* Ag2InGaTe4(102) slab (space group I-4): DFT-r2SCAN surface energy per unit area 0.32 J m⁻²
* Sr2Ni(401) slab (space group C2/m): DFT-r2SCAN surface energy per unit area 0.40 J m⁻²
* Ti4Ga5 (space group I4/mmm), (101) surface: DFT-r2SCAN surface energy per unit area 1.70 J m⁻²
* La2Sn2O7 (space group Fd-3m), (111) surface: DFT-r2SCAN (remark: may be polar) surface energy per unit area 1.50 J m⁻²
* Ga2GeSe (space group P-4m2), (101) surface: r²SCAN+rVV10 (remark: may be polar) surface energy per unit area 0.92 J m⁻²
* Li2Cd2O3(0001) slab (space group R-3m): DFT-r2SCAN surface energy per unit area 0.63 J m⁻²
* Ga8SiO14(010) slab (space group Pmc2_1): DFT-r2SCAN surface energy per unit area 1.62 J m⁻²
* PbAl2O4 (space group Ama2), (110) surface: DFT-r2SCAN surface energy per unit area 1.27 J m⁻²
* Ag5SbS4(110) slab (space group Cmc2_1): r²SCAN+rVV10 surface energy per unit area 0.58 J m⁻²
* Sc12Ni6In(321) slab (space group Im-3): DFT-r2SCAN surface energy per unit area 1.44 J m⁻²
* CuHg2InS4 (space group Pmn21), (010) surface: DFT-r2SCAN surface energy per unit area 0.25 J m⁻²
* Ba2N (dibarium nitride) (space group R-3m), (0001) slab: r²SCAN+rVV10 surface energy per unit area 0.38 J m⁻²